| formula | symmetry | method | result |
|---|---|---|---|
| BaZnAsF | #129 | r2SCAN | frequency of the lowest Γ-point optical mode (negative values denote imaginary frequencies) 67.22 cm-1; Tr(κ_L)/3 at 300 K 4.330 W/(m·K); 300 K lattice thermal conductivity (LTC) transverse to the c axis 4.680 W/(m·K); κ_l,avg (300 K, no isotope scattering) 4.357 W/(m·K) |
| CdAl2O4 | #111 | B3LYP | frequency of the lowest Γ-point optical mode (negative values denote imaginary frequencies) 115.1 cm-1 |